We ran r²SCAN+rVV10 on an unsupported 6-cation-layer Hf₀.₅Zr₀.₅O₂ (112) slab cleaved from the tetragonal P42/nmc phase (indices defined for lattice constants 3.6, 3.6, 5.2 Å, hafnium and zirconium occupying alternate planes, nothing adsorbed) (remark: not checked against measurements; the film left that phase as it relaxed, and what it became depends on the search) and found that its mean cation–O bond length for 2-coordinate O at the surface is 2.00 Å, its mean Bader charge qB of μ_2-O at the surface is -1.25 e, its mean cation–O bond length for 3-coordinate O at the surface is 2.10 Å and its mean Bader charge qB of μ_3-O at the surface is -1.31 e.
When a substrate-free ZrO₂ film with a thickness of 2 cation layers, cut parallel to the (001) plane of the polar Pca21 crystal (c as polar axis, positive polar surface functionalized with OH⁻ and negative one with H⁺, areal density 1 per 27 Å² each) is calculated with r²SCAN+rVV10 (remark: not checked against measurements; it may have no barrier to the lower form; only metastable), the mean bond distance from O to its 2 nearest-neighbor cations at the surface the polarization points away from is 1.99 Å, the average net Bader charge of O with 2 cation neighbors at the P− surface is -1.23 e, the mean bond distance from O to its 3 nearest-neighbor cations at the surface the polarization points away from is 2.15 Å, the average net Bader charge of O with 3 cation neighbors at the P− surface is -1.34 e, the mean bond distance from O to its 4 nearest-neighbor cations at the surface the polarization points away from is 2.17 Å and the average net Bader charge of O with 4 cation neighbors at the P− surface is -1.33 e.